Q: What does rev-vdW-DF2 give for Ba3Ta2Se9 in No. 14?
A: The ΔE_f is -1.32 eV atom⁻¹.

Task: estimate the vdW-DF3-opt2 result for β-UO3 in P21.
Answer: ΔE_f -3.08 eV atom⁻¹
As measured, it has a formation enthalpy of -1220 kJ/mol (β).

Task: estimate the RPBE result for LaIr2 in No. 227.
Answer: ΔE_f -0.70 eV atom⁻¹

Q: What does r2SCAN give for LuCo3B2 in No. 191?
A: The ΔE_f is -0.44 eV atom⁻¹.